First-principles data

Fe3TiSi2 (space group P-3m1, #164) by rSCAN (remark: doubtful: it includes the strain energy of another functional's geometry) → energy relative to the composition-weighted average of FeSi and FeTi in their Pm-3m forms -199.8 meV/atom